Calculated properties

r2SCAN-D4/SMD//B3LYP-D4 with 12 explicit outer waters gives the reaction of [GeF2(OH)4]²⁻ with HF in water to give [GeF3(OH)3]²⁻ and H2O (remark: not checked against measurements, and ωB97M-V/SMD's mean absolute error on binding constants is 1.8 log units) a log K at 25 °C of 5.9.
HSE06 at r2SCAN's lattice predicts that the C_{i}-Ti_{Si} associate in 4H-silicon carbide (4H polytype, charge 0, Cs symmetry, local vibrational mode: the 3rd highest of 3, mostly of atoms other than the defect's C, in a phonon gap) (remark: its lab check passed, but had no case like this) has a harmonic vibrational wavenumber of 681 cm^-1.
r2SCAN meta-GGA predicts that the V_{Si}-Ge_{Si} associate in silicon (total magnetic moment 0 μB for q = +2 and 1 μB for q = +1) (remark: one charge would lose its carrier to a band; this method missed its lab check) has a trap level Et − Ev (2+/1+) of -0.12 eV and a trap depth Ec − Et (2+/1+) of 0.89 eV.
r2SCAN+rVV10//rev-vdW-DF2 gives CFC(O)CCO adsorbed on Cu(111) (remark: the same calculation in rev-vdW-DF2 missed its lab check) a reaction energy of formation from gaseous H2O, CH4, HF and H2 of 9.30 eV.
PBE0-D3(BJ)/SMD//B3LYP-D4 gives Si(GeH3)(SiH3)2-H + HF2⁻ (aqueous Si-H cleavage, SiGe cluster model) (3 additional explicit water molecules, 1 M etchant, direct pathway without adduct formation) (remark: this method missed its lab check) a Gibbs free energy of the reactant complex relative to the separated reactants at 25 °C of 32.6 kJ/mol, a Gibbs energy of the activated complex minus that of the isolated reactants at 25 °C (Si–F formation and Si–H rupture with transfer of hydrogen) of 92.0 kJ/mol and a Gibbs free energy of the product complex relative to the separated reactants at 25 °C of -9.2 kJ/mol.
one-shot HSE06 on r2SCAN+rVV10 orbitals and geometries gives a free-standing (100) film of 6 cation layers cut from monoclinic (P21/c) ZrO2 (with 2 × (O added as a peroxide) on each face per 28 Å² cell) (remark: not checked against measurements; the k-mesh can miss a band edge) an electron affinity from the bulk CBM, averaged over both surfaces of 4.54 eV.
r2SCAN+rVV10 gives a bilayer of GaSe-type Ga2SSe (Se-Ga-Ga-S from the bottom) on H-MoTe2 with its upper layer shifted 7/12 of the cell's long diagonal from AbA AbbA stacking (sites lettered from the bottom, anions in capitals, strained to a common lattice, AbA BccB is at 1/3) (remark: not checked against measurements) an energy relative to AbA BccB stacking of 13.71 meV per unit cell, a vertical distance between the nearest atomic planes of adjacent layers of 3.544 angstrom and a potential step ΔV (upper minus lower vacuum) of -145.5 mV.
HSE06+D3(BJ)//r2SCAN+rVV10 gives Ni_4 on the (101) face of α-cristobalite SiO2, single silanol number 4.9 OH/nm² (most stable structure located, not reacted with the substrate) (remark: the same calculation in r2SCAN+rVV10 missed its lab check; rests on an intact structure that is metastable against reacting with the surface; the program warned about an electronic state; the flat form isn't level) an energy gain per atom on clustering of isolated adatoms (positive if clustering is favourable) of 1.13 eV, an Eb = (E_slab + n E_atom − E_cluster/slab)/n of 1.78 eV and an energy to split into supported clusters of 2 and 2 atoms of 1.12 eV.